Calculated properties

monoclinic Mn<sub>2</sub>O<sub>8</sub>PaY (C2) by HSE06 → calculated VBM–CBM gap 2.87 eV
triclinic C<sub>16</sub>H<sub>4</sub>N<sub>2</sub>S<sub>2</sub>F<sub>6</sub> (P-1) by r2SCAN+rVV10 → calculated VBM–CBM gap 2.34 eV
monoclinic CsHMoO<sub>9</sub>P<sub>2</sub> (P2<sub>1</sub>/c) by HSE06 → calculated VBM–CBM gap 4.79 eV
tetragonal AgF<sub>4</sub>Pb (I4/mcm) by HSE06 → calculated VBM–CBM gap 2.06 eV
monoclinic Sc<sub>2</sub>Y (Cm) by r²SCAN → calculated VBM–CBM gap 0.00 eV
orthorhombic AlCo<sub>4</sub>La (Cmmm) by r²SCAN → calculated VBM–CBM gap 0.00 eV
URuH6 (R-3m) by HSE06 → calculated VBM–CBM gap 2.26 eV
orthorhombic O<sub>4</sub>Sc<sub>2</sub>Y (Cmcm) by HSE06 → calculated VBM–CBM gap 0.00 eV
monoclinic silver oxalate (AgCO<sub>2</sub>) (P2<sub>1</sub>/c) by HSE06 → calculated VBM–CBM gap 4.02 eV
tetragonal Bi<sub>2</sub>CoO<sub>6</sub> (P4<sub>2</sub>/mnm) by HSE06 → calculated VBM–CBM gap 0.00 eV
cubic Ba<sub>2</sub>O<sub>6</sub>TiY (Fm-3m) by HSE06 → calculated VBM–CBM gap 0.00 eV
monoclinic Br<sub>6</sub>K<sub>2</sub>PbSr (P2<sub>1</sub>/c) by r2SCAN+rVV10 → calculated VBM–CBM gap 4.29 eV
monoclinic Co<sub>2</sub>La<sub>2</sub>Zn<sub>3</sub> (C2/m) by r²SCAN → calculated VBM–CBM gap 0.00 eV
C10H10CdCl2N2S2 (C2/c) by HSE06 → calculated VBM–CBM gap 3.30 eV
RbKNpF6 (P-31c) by HSE06 → calculated VBM–CBM gap 4.19 eV
CsKVCl6 (Cm) by HSE06 → calculated VBM–CBM gap 2.20 eV